Formula & Space group & Method & Heat of formation [eV per atom] \\
\hline
TaNbSe3 & P21/m, #11 & r2SCAN & -0.94 \\
MgZr2Pt9 & P4/mmm, #123 & r2SCAN & -0.98 \\
Li3Sc2(PO4)3 & P21/c & r2SCAN & -2.92 \\
Hf3Co2 & C2/m, #12 & r2SCAN & -0.23 \\
Ca3YSc3Te8 & R-3m, #166 & r²SCAN+rVV10 & -1.63 \\
La2Cu2Ga3 & C2/m, #12 & r2SCAN & -0.46 \\
Ta2WMo & Fm-3m & r2SCAN & -0.15 \\
Tl4Tb3YS8 & R-3m, #166 & r²SCAN+rVV10 & -1.74 \\
Ce6Ru2Hg & C2/m, #12 & r2SCAN & -0.36 \\
PdPtF6 & R-3, #148 & r2SCAN & -1.52 \\
Mn2P2O7 & P21/c, #14 & r²SCAN+U & -2.46 \\
Rb2Zn(CO3)2 & C2/m, #12 & r2SCAN & -1.71 \\
CaSiN2 & I-42d, #122 & r2SCAN & -1.43 \\
La2NiRhGe4 & Amm2 & r2SCAN & -0.87 \\
Hf5ZrZn6 & Immm & r2SCAN & -0.25 \\
Sc3CuSi3 & C2/m, #12 & r2SCAN & -0.78 \\
La5PTe5 & C2/m, #12 & r²SCAN+rVV10 & -1.84 \\
RaPb2AtF5 & P4/nmm, #129 & r2SCAN & -2.78 \\
MgBe2Br6 & C2/c, #15 & r²SCAN+rVV10 & -1.28 \\
Ra2HgO2Br2 & C2/m, #12 & r²SCAN+rVV10 & -2.14 \\
Pu2Br2Cl3 & C2/m, #12 & r²SCAN+U & -2.25 \\
LiCa3Bi2H & Pnma, #62 & r²SCAN+rVV10 & -0.97 \\
Rb3NaTh3S8 & R-3m, #166 & r²SCAN+rVV10 & -1.96 \\
Li2NdTmSe4 & P2/m, #10 & r2SCAN & -1.93 \\
Sr4SeS3 & Pm-3m, #221 & r²SCAN+rVV10 & -2.45 \\
C7H7N5 & P21/c, #14 & r²SCAN+rVV10 & -0.02 \\
HfZrCTe & P63mc, #186 & r2SCAN & -1.00 \\
RbCuPa2S5 & I4/mcm, #140 & r2SCAN & -1.62 \\
PdAu6Zn8 & R-3 & r2SCAN & -0.20 \\
Cs2CaZnF6 & P-3m1, #164 & r2SCAN & -3.19 \\
GdGeSbO6 & P312, #149 & r2SCAN & -2.33 \\
Ca2NiIn3 & Pmm2, #25 & r2SCAN & -0.39 \\